First-principles data

crystal & case & functional & remark & binding energy to a neighboring W vacancy (positive = attractive) [eV] & relative activation energy for vacancy hopping vs W (barrier difference less binding) [eV] \\
\hline
substitutional P on the W site in amorphous W$_{64}$B$_{20}$N$_{16}$ & mean across local environments, one per site & RPBE on r2SCAN geometries & not checked against measurements; a learned potential made the glass; some hops don't start from their lowest state; some hops differ from the host atom's; only 2 sites gave a value; sites were chosen for an easy hop of the host's atom & 0.03 & -0.58 \\